Calculated properties

* Mn2TiS4 [C2/m], (010) surface, 8.2 Å film: DFT (r2SCAN) net moment 1.37 μB/atom
* Ruddlesden–Popper Sr3Ti2O7 [I4/mmm], Mo substituting for Sr (12-fold site), 16.7% Mo: PBEsol+DMFT largest lasting moment of a d shell in the paramagnet 1.947 μB, largest instantaneous moment of a d shell 2.260 μB